Calculated properties

α-cristobalite SiO2(101) with a single-silanol density of 4.9 nm⁻², gain peak (mostly the O-C stretch of CH2 bonded to C and O) in the infrared difference spectrum (after less before, reacting groups only, field normal to the surface, 20 cm-1 line width) of the step O-H* + SiMe3(OEt) → O-SiMe2(OEt)* + CH4, 1.6 nm² cell by r2SCAN+rVV10 (remark: such values missed their lab check in r2SCAN+rVV10; the product may have lower forms) -> ω_harm 1052 cm^-1
hydroxylated monoclinic HfO2(-111), with 2.3 terminal OH and 2.3 bridging OH per nm², band of the Hf-O stretch of OH bonded to Hf (mixed with the motion of the slab's own bonds; one mode per cell) at the reacting site before the step O-H* + Ru(EtCp)(dmpd) → O-Ru(EtCp)* + Hdmpd (dmpd = 2,4-dimethylpentadienyl), 1.3 nm² cell by rev-vdW-DF2 (remark: such values missed their lab check in r2SCAN+rVV10; less sure, as it couples to atoms that were held) -> ω_harm 518 cm^-1
OH-terminated amorphous InGaZnO4 (6.9 OH nm⁻²), band of the Zn-O stretch of O bonded to Al and two Zn (2 modes per cell) at the reacting site after the step O-H* + O-AlCl2* → (O)2AlCl* + HCl (earlier: AlCl3 monomer binds at O-H and loses Cl as HCl), 1.2 nm² cell by GGA-PBEsol (remark: such values missed their lab check in r2SCAN+rVV10; one small patch, and a learned potential made the glass; other bonds also changed, which the equation doesn't show; the product may have lower forms) -> harmonic vibrational frequency (intensity-weighted average) 493 cm^-1
alpha-Al2O3 (R-3c), V_Al–C_Al pair, charge +3, C3 symmetry, local vibrational mode: the 2nd highest of 2, mostly of atoms other than the defect's C by PBEsol at r2SCAN's lattice (remark: its lab check passed, but had no case like this; the ground state's spin is unsure) -> harmonic vibrational wavenumber 1084 cm^-1
clean Si(001)-2×1, band of the symmetric Si-Cl stretch of Cl bonded to Si (mixed with the Si-Si stretch of Si bonded to three Cl and Si; the higher in wavenumber of 2 such; one mode per cell) at the reacting site after the step SiHCl3(g) → SiCl3* + H* (at the two atoms of one dimer (bare Si and bare Si)), 2.4 nm² cell by r2SCAN+rVV10 (remark: the product may have lower forms) -> ω_harm 543 cm^-1, harmonic frequency with H replaced by D 546 cm^-1